Calculated properties

With PBE, we obtain for LaScAs2 (R-3m) a volumetric mass density of 5.55 g/cm^3, a signed distance to the hull of all other phases (positive above) of 47 meV per atom, a cohesive energy of the solid of 5.00 eV/atom and a density of states at the Fermi energy of 0.128 per eV per atom.
Calculations on TlSrLaCuO5 (Aem2, #39) with r2SCAN yield a largest local moment of 0.49 Bohr magnetons, a spontaneous magnetization of 0.00 T and a min(E_non-FM) − E_FM of -72 meV per magnetic atom.